c-Si, complex of gold at a substitutional site and a vanadium interstitial defect, charge +2, spin 1, about C2v symmetry by DD-PBE0 on HSE06 geometries -> total gold spin population -0.08 electrons, total silicon spin population 0.26 electrons, total vanadium spin population 1.82 electrons
C (Fd-3m), Au on C's site, charge +2, spin 1/2, about C3v symmetry by PBEsol on HSE06 geometries -> total gold spin population 0.17 electrons, total carbon spin population 0.83 electrons